splitting of Si(CH₃)₂(CHCH₂)* into co-products Si(CH₃)(CHCH₂)* and CH₃* on the (111) face of copper by r²SCAN+rVV10//rev-vdW-DF2 (remark: the same calculation in rev-vdW-DF2 missed its lab check) -> activation barrier from the adsorbed reactant 1.33 eV
the gas-phase reaction Ir(Me-amd)(CO)2 → Ir(Me-amd)(CO) + CO, Me-amd: N,N'-dimethylacetamidinato by PBE0-D3(BJ) -> Ir-C distance to the leaving ligand in the reactant 1.841 Å, total Wiberg-Mayer bond order to the leaving ligand 1.14, relaxed force constant of the bond that breaks 433 N/m, Bader charge on the leaving ligand in the reactant -0.18 e, electronic dissociation energy to unrelaxed fragments 326 kJ/mol
BaSnO₃ (perovskite), coherently strained (111) film, biaxial ε∥ = 0%, R3̄c symmetry, referred to pseudocubic axes with c ≥ b ≥ a by PBEsol (remark: the same calculation in r2SCAN+rVV10 missed its lab check; its symmetry isn't settled; r2SCAN+rVV10 missed a lab check of how strain shifts anatase's soft mode) -> soft-mode frequency along a 122 cm-1, soft-mode frequency along b 122 cm-1, soft-mode frequency along c 122 cm-1
hydroxylated (0001) surface of wurtzite ZnO with 5.6 bridging OH groups per nm², Cl atom (bonded to Zn of the surface; accepting an H bond from O) of reacted SiCl4 (split into Cl3Si (on O) and Cl (on Zn)), adsorbed at an areal density of 0.92/nm² by PBEsol ΔSCF on r²SCAN+rVV10 geometries (remark: not checked against measurements; the slab has an unscreened polarization field; other products may be lower) -> core-level Cl 2p3/2 binding-energy shift (relative to Cl bonded to Si in gaseous SiCl4) -5.38 eV